First-principles data

At the PBEsol+DMFT level, TiW2Al6 (C222, orthorhombic) (pressurized to 9 GPa) shows a theoretical band gap Eg of 0.0 eV.
According to HSE06, Sn3Pb3STe5 (Cm, monoclinic) has a theoretical band gap Eg of 0.4 eV.
At the HISS level, Pb4GeS2Se3 (R-3m) shows a theoretical band gap Eg of 0.8 eV.
At the rev-vdW-DF2 level, Zr2Pt3S3Se7 (P3m1, trigonal) shows a theoretical band gap Eg of 0.0 eV.
According to GGA-PBEsol, BaCa2GaO4F (I4/mcm, tetragonal) (ε_biax = -1% in the (001) plane) has a theoretical band gap Eg of 4.3 eV.
At the GGA-PBEsol level, Hg4SeSTe2 (I-4, tetragonal) (in the Cd4SeSTe2 lattice) shows a theoretical band gap Eg of 0.0 eV.
At the HSE06 level, HgSnBi (I4mm, tetragonal) shows a theoretical band gap Eg of 0.0 eV.
At the optPBE-vdW level, ZrTaSnSe6 (Cm, monoclinic) (in the ZrTaSnS6 lattice) shows a theoretical band gap Eg of 0.0 eV.
According to HSE06, PbTaNbO6 (P1, triclinic) has a theoretical band gap Eg of 4.0 eV.
According to LAK, Sc5IrIn4 (P4/mmm, tetragonal) (ε_biax = +0.5% in the (001) plane) has a theoretical band gap Eg of 0.0 eV.
At the GW (G₀W₀@HSE06) level, MgHg2Zn3Se6 (Pmm2, orthorhombic) (pressurized to 2 GPa) shows a theoretical band gap Eg of 1.7 eV.
According to BEEF-vdW, Ge6Si5C3 (Cm, monoclinic) (pressurized to 2 GPa) has a theoretical band gap Eg of 0.0 eV.
At the GGA-PBEsol level, NaAu3MnTe4 (P-43m, cubic) shows a theoretical band gap Eg of 0.0 eV.
At the GGA-PBEsol level, MgMnSe2 (P-4m2, tetragonal) (ε_biax = +1% in the (001) plane) shows a theoretical band gap Eg of 0.8 eV.
At the r²SCAN-L level, GaAs5 (Cc, monoclinic) (pressurized to 6 GPa) shows a theoretical band gap Eg of 0.0 eV.
At the PBEsol+DMFT level, FePt2B (Pnma, orthorhombic) (in the FeCo2B lattice) shows a theoretical band gap Eg of 0.0 eV.
At the GGA-PBEsol level, Y6CoBiSb (P-6, hexagonal) (ε_biax = +2% in the (10-10) plane) shows a theoretical band gap Eg of 0.0 eV.
At the HSE06 level, Cd5SSeTe3 (R3m, rhombohedral) shows a theoretical band gap Eg of 1.0 eV.
At the r²SCAN level, FePt4AgGa2 (P4/mmm, tetragonal) (remark: not the ground state) shows a theoretical band gap Eg of 0.0 eV.
According to OFR2, AlYCu2 (Fm-3m, cubic) (in the AlYAg2 lattice) has a theoretical band gap Eg of 0.0 eV.
According to HSE12s, LiCd2InSe4 (I-42m, tetragonal) has a theoretical band gap Eg of 2.2 eV.
At the HSE06 level, GaAl2N2As (P3m1, trigonal) (under biaxial strain of +1.5% in the (10-10) plane, other dimensions fixed) shows a theoretical band gap Eg of 0.0 eV.
At the r²SCAN level, NiRh3Co4 (P4mm, tetragonal) (ε_[110] = -2.25%, uniaxial) shows a theoretical band gap Eg of 0.0 eV.
At the PBEsol0 level, In7GaTe3Se5 (P3m1, trigonal) (pressurized to 1.5 GPa) shows a theoretical band gap Eg of 1.1 eV.